Simulation summary

At the DFT-r2SCAN level, Ta2Mn (space group I4/mmm, no. 139) shows a volume of 15 Å3/atom.